Calculated properties

At the DFT (PBEsol) level, triclinic MgAs4O8 [P-1] shows a θ_D from the mean sound velocity of 310.1 K.